optB88-vdW//r2SCAN+rVV10 predicts that benzaldehyde adsorbed on amorphous Si3N4 with 4.3 NH2 and 4.3 NH per nm² (1.16 nm² cell) (remark: not checked against measurements; one patch of a glass that a learned potential made; the slab has a lower form) has an adsorption energy of the intact molecule, negative when bound of -0.89 eV.
optB88-vdW//r2SCAN+rVV10 gives tricarbonyl(trimethylenemethane)ruthenium adsorbed on a full inhibitor layer of 1-hexyne (bound by BuCCH → C6H9* + ½ H2; 6.3 per nm²), less one molecule per cell, on bare Ru(0001) surface (1.57 nm² cell) (remark: not checked against measurements) an adsorption energy of the intact molecule, negative when bound of -0.56 eV.
optB88-vdW//r2SCAN+rVV10 gives Mo(CO)6 adsorbed on a full inhibitor layer of CF3COOH (bound by CF3COOH + OH* → C2O2F3* + H2O; 3.4 per nm²) on a-SiO2 (4.1 OH/nm²) (1.45 nm² cell) (remark: not checked against measurements; one patch of a glass that a learned potential made; the slab has a lower form) an adsorption energy of the intact molecule, negative when bound of -0.74 eV.
optB88-vdW//r2SCAN+rVV10 gives (cyclopentadienyl)tris(dimethylamido)hafnium adsorbed on a full inhibitor layer of 2,2,6,6-tetramethyl-3,5-heptanedione (enol) (bound by Hthd → C11H19O2* + ½ H2; 1.3 per nm²), less one molecule per cell, on bare W(110) surface (1.48 nm² cell) (remark: not checked against measurements) an adsorption energy of the intact molecule, negative when bound of -2.28 eV.
ωB97M-V//r2SCAN+rVV10 predicts that (cyclopentadienyl)trimethoxohafnium adsorbed on a full inhibitor layer of bis(dimethylamino)dimethylsilane (bound by SiMe2(NMe2)2 + H* → SiC4H12N* + C2H7N; 1.7 per nm²) on a-HfO2 (6.7 OH/nm²) (1.19 nm² cell) (remark: not checked against measurements; one patch of a glass that a learned potential made) has an adsorption energy of the intact molecule, negative when bound of -0.95 eV.
ωB97M-V//r2SCAN+rVV10 predicts that isopropoxodimethylaluminium adsorbed on a full inhibitor layer of (dimethylamino)trimethylsilane (bound by SiMe3(NMe2) + H* → SiC3H9* + C2H7N; 2.7 per nm²) on amorphous Al2O3 with 7.2 OH per nm² (1.11 nm² cell) (remark: not checked against measurements; one patch of a glass that a learned potential made; the slab has a lower form) has an adsorption energy of the intact molecule, negative when bound of -1.44 eV.
rev-vdW-DF2//r2SCAN+rVV10 gives MoCl5 adsorbed on a full inhibitor layer of trimethoxy(phenyl)silane (bound by SiPh(OMe)3 → SiC8H11O2* + CH3O*; 1.1 per nm²), less one molecule per cell, on clean (100) surface of TiN (1.78 nm² cell) (remark: not checked against measurements) an adsorption energy of the intact molecule, negative when bound of -6.22 eV.
r2SCAN+rVV10 predicts that diethyl disulfide adsorbed on bare Cu(111) (0.88 nm² cell) (remark: crowded by its periodic images) has an adsorption energy of the intact molecule, negative when bound of -1.44 eV.